Computed values

crystal  case  method  remark  ⁶⁷Zn quadrupolar coupling constant C_Q [MHz]
amorphous In-Ga-Zn oxide (In:Ga:Zn = 1:1:4)  Zn atom (bonded to 4 O; 3.01 Å from the defect) at interstitial H (charge -1; as H on metal; nearest metals Zn at 1.6 Å, Zn at 1.7 Å, In at 2.9 Å, In at 2.9 Å and Zn at 3.0 Å)  HSE06 on r2SCAN geometries  such values missed their lab check; a learned potential made the glass; usually not the lowest form at this charge  15.5